Simulation summary

[r²SCAN] non-crystalline In–Ga–Zn oxide with [In]:[Ga]:[Zn] = 5:1:3, In atom (bonded to 6 O at 2.17 to 2.49 Å), undefected host, quenched structure no. 2 (remark: such values missed their lab check, which had only other elements; a learned potential made the glass): nuclear quadrupole interaction constant C_Q(¹¹⁵In) = 207 MHz, electric field gradient asymmetry parameter = 0.57